Calculated properties

Compound & Symmetry & Case & Functional & Remark & Result \\
\hline
Cu2Al3 & P-3m1 & self-supporting film (orientation (10-10), thickness 2.91 nm), 25 atomic planes, both outermost planes Al, [1-210] transport at 300 K & r²SCAN & not checked against measurements & width-normalised ballistic conductance for a chemical potential shift of -0.2 eV 20.4 G₀/nm; width-normalised ballistic conductance for a chemical potential shift of -0.1 eV 20.3 G₀/nm; width-normalised ballistic conductance for a chemical potential shift of +0.1 eV 19.7 G₀/nm; width-normalised ballistic conductance for a chemical potential shift of +0.2 eV 18.9 G₀/nm \\
Os2Al3 & I4/mmm & self-supporting film (orientation (110), thickness 1.1 nm), 5-atomic-layer film with current flowing along [1-10] at 300 K & RPBE on rescaled r²SCAN geometries & not checked against measurements & width-normalised ballistic conductance for a chemical potential shift of -0.2 eV 7.55 G₀/nm; width-normalised ballistic conductance for a chemical potential shift of -0.1 eV 8.61 G₀/nm; width-normalised ballistic conductance for a chemical potential shift of +0.1 eV 6.67 G₀/nm; width-normalised ballistic conductance for a chemical potential shift of +0.2 eV 5.63 G₀/nm \\
Ru2Si & Pnma & self-supporting film (orientation (010), thickness 0.8 nm), 4-atomic-layer film with current flowing along [001] at 300 K & RPBE on rescaled r²SCAN geometries & not checked against measurements & ballistic Landauer conductance per width 2.99 G₀/nm; specific ballistic conductance Gb/A 0.286 ×10¹⁵ S/m²; per-area ballistic conductance ratio (G/A)/(G/A)_bulk 0.537; conductivity relative to bulk at the same constant relaxation time 0.367 \\
ZrSi2 & Cmcm & self-supporting film (orientation (010), thickness 4.71 nm), slab of 31 atomic planes cleaved to leave Si 2.14 Å above the underlying Zr plane on each face, conduction along [100] at 300 K & PBEsol on rescaled r²SCAN geometries & not checked against measurements & ballistic Landauer conductance per width 19.4 G₀/nm; specific ballistic conductance Gb/A 0.321 ×10¹⁵ S/m²; per-area ballistic conductance ratio (G/A)/(G/A)_bulk 0.945; conductivity relative to bulk at the same constant relaxation time 0.769 \\
Al3Ti & I4/mmm & free-standing 1.37 nm thick (112) film, D022 structure, 6 atomic layers, 300 K, current along [11-1] & PBEsol on rescaled r²SCAN geometries & not checked against measurements; functionals differ widely on its moments & ballistic Landauer conductance per width 6.96 G₀/nm; specific ballistic conductance Gb/A 0.394 ×10¹⁵ S/m²; per-area ballistic conductance ratio (G/A)/(G/A)_bulk 0.766; conductivity relative to bulk at the same constant relaxation time 0.465 \\
TaSi2 & P6222 & self-supporting film (orientation (0001), thickness 1.75 nm), 8-atomic-layer film with current flowing along [11-20] at 300 K & PBEsol + non-self-consistent spin-orbit coupling on rescaled r²SCAN geometries & not checked against measurements & width-normalised ballistic conductance for a chemical potential shift of -0.2 eV 9.53 G₀/nm; width-normalised ballistic conductance for a chemical potential shift of -0.1 eV 10.4 G₀/nm; width-normalised ballistic conductance for a chemical potential shift of +0.1 eV 9.86 G₀/nm; width-normalised ballistic conductance for a chemical potential shift of +0.2 eV 9.64 G₀/nm \\
Ta2N & P-3m1 & self-supporting film (orientation (0001), thickness 3.92 nm), slab of 24 atomic planes cleaved to leave Ta 1.26 Å above the underlying N plane on each face, conduction along [11-20] at 300 K & r²SCAN & not checked against measurements & width-normalised ballistic conductance for a chemical potential shift of -0.2 eV 26.4 G₀/nm; width-normalised ballistic conductance for a chemical potential shift of -0.1 eV 25.3 G₀/nm; width-normalised ballistic conductance for a chemical potential shift of +0.1 eV 29.2 G₀/nm; width-normalised ballistic conductance for a chemical potential shift of +0.2 eV 29.9 G₀/nm \\
TaN & Fm-3m & self-supporting film (orientation (111), thickness 1.14 nm), 9 atomic planes, both outermost planes Ta, [1-21] transport at 300 K & RPBE on rescaled r²SCAN geometries & not checked against measurements & width-normalised ballistic conductance for a chemical potential shift of -0.2 eV 12.0 G₀/nm; width-normalised ballistic conductance for a chemical potential shift of -0.1 eV 13.6 G₀/nm; width-normalised ballistic conductance for a chemical potential shift of +0.1 eV 13.9 G₀/nm; width-normalised ballistic conductance for a chemical potential shift of +0.2 eV 14.4 G₀/nm \\
W & Im-3m & self-supporting film (orientation (110), thickness 4.94 nm), 22-atomic-layer film with current flowing along [001] at 300 K & RPBE on rescaled r²SCAN geometries & not checked against measurements & ballistic Landauer conductance per width 60.0 G₀/nm; specific ballistic conductance Gb/A 0.934 ×10¹⁵ S/m²; per-area ballistic conductance ratio (G/A)/(G/A)_bulk 1.04; conductivity relative to bulk at the same constant relaxation time 0.952 \\
TiAl & P4/mmm & self-supporting film (orientation (111), thickness 1.16 nm), 5 atomic layers thick, transport along [11-2] at 300 K, indices refer to the four-atom unit cell & RPBE on rescaled r²SCAN geometries & not checked against measurements & width-normalised ballistic conductance for a chemical potential shift of -0.2 eV 7.28 G₀/nm; width-normalised ballistic conductance for a chemical potential shift of -0.1 eV 7.09 G₀/nm; width-normalised ballistic conductance for a chemical potential shift of +0.1 eV 6.78 G₀/nm; width-normalised ballistic conductance for a chemical potential shift of +0.2 eV 7.22 G₀/nm \\
Al3Ir & P63/mmc & free-standing 0.64 nm thick (11-20) film, 3 atomic layers, 300 K, current along [0001] & PBEsol on rescaled r²SCAN geometries & not checked against measurements & width-normalised ballistic conductance for a chemical potential shift of -0.2 eV 3.93 G₀/nm; width-normalised ballistic conductance for a chemical potential shift of -0.1 eV 3.45 G₀/nm; width-normalised ballistic conductance for a chemical potential shift of +0.1 eV 3.54 G₀/nm; width-normalised ballistic conductance for a chemical potential shift of +0.2 eV 3.09 G₀/nm \\
RuSi & Pm-3m & self-supporting film (orientation (110), thickness 1.44 nm), 7-atomic-layer film with current flowing along [001] at 300 K & PBEsol + non-self-consistent spin-orbit coupling on rescaled r²SCAN geometries & not checked against measurements & width-normalised ballistic conductance for a chemical potential shift of -0.2 eV 13.2 G₀/nm; width-normalised ballistic conductance for a chemical potential shift of -0.1 eV 13.3 G₀/nm; width-normalised ballistic conductance for a chemical potential shift of +0.1 eV 12.0 G₀/nm; width-normalised ballistic conductance for a chemical potential shift of +0.2 eV 11.7 G₀/nm \\
TaAs & I41md & free-standing 1.17 nm thick (001) film, 8 atomic layers, unlike faces with the top one Ta-terminated, with 8.4 N atoms/nm² adsorbed in an ordered layer on the top face, 300 K, current along the less conductive in-plane <100> axis & PBEsol + non-self-consistent spin-orbit coupling on rescaled r²SCAN geometries & not checked against measurements & ballistic Landauer conductance per width 5.12 G₀/nm; specific ballistic conductance Gb/A 0.340 ×10¹⁵ S/m²; per-area ballistic conductance ratio (G/A)/(G/A)_bulk 10.3; conductivity relative to bulk at the same constant relaxation time 8.93 \\
PtAl & P213 & self-supporting film (orientation (100), thickness 1.22 nm), 10-atomic-layer slab, both sides Al/Pt-terminated and cleaved 0.92 Å above the next Al/Pt plane, top side covered by an ordered H overlayer (4.2 atoms nm⁻²), at 300 K, current parallel to the less conductive in-plane <100> axis & PBEsol + non-self-consistent spin-orbit coupling on rescaled r²SCAN geometries & not checked against measurements & ballistic Landauer conductance per width 4.07 G₀/nm; specific ballistic conductance Gb/A 0.259 ×10¹⁵ S/m²; per-area ballistic conductance ratio (G/A)/(G/A)_bulk 1.31; conductivity relative to bulk at the same constant relaxation time 1.13; fraction of the adsorbate-free film's ballistic conductance along the same lattice direction 0.874 \\
TiSi2 & Fddd & free-standing 1.24 nm thick (010) film, with a the shortest axis and c the longest, 18 atomic layers, both faces Si-terminated and cut 0.72 Å above the next Ti layer, with 4.9 O atoms/nm² adsorbed in an ordered layer on the top face, 300 K, current along [10-1] & PBEsol on rescaled r²SCAN geometries & not checked against measurements & width-normalised ballistic conductance for a chemical potential shift of -0.2 eV 6.80 G₀/nm; width-normalised ballistic conductance for a chemical potential shift of -0.1 eV 7.21 G₀/nm; width-normalised ballistic conductance for a chemical potential shift of +0.1 eV 6.02 G₀/nm; width-normalised ballistic conductance for a chemical potential shift of +0.2 eV 5.60 G₀/nm \\
Re & P63/mmc & self-supporting film (orientation (10-11), thickness 1.9 nm), 18 atomic layers, both surfaces Re-terminated and cleaved 0.35 Å above the next layer, T = 300 K, transport along [11-2-3] & PBEsol + non-self-consistent spin-orbit coupling on rescaled r²SCAN geometries & not checked against measurements & ballistic Landauer conductance per width 11.6 G₀/nm; specific ballistic conductance Gb/A 0.477 ×10¹⁵ S/m²; per-area ballistic conductance ratio (G/A)/(G/A)_bulk 0.483; conductivity relative to bulk at the same constant relaxation time 0.190 \\
PtAl2 & Fm-3m & self-supporting film (orientation (100), thickness 3.15 nm), 21 atomic planes, both outermost planes Al, [001] transport at 300 K & r²SCAN & not checked against measurements & width-normalised ballistic conductance for a chemical potential shift of -0.2 eV 33.9 G₀/nm; width-normalised ballistic conductance for a chemical potential shift of -0.1 eV 33.3 G₀/nm; width-normalised ballistic conductance for a chemical potential shift of +0.1 eV 32.5 G₀/nm; width-normalised ballistic conductance for a chemical potential shift of +0.2 eV 31.6 G₀/nm \\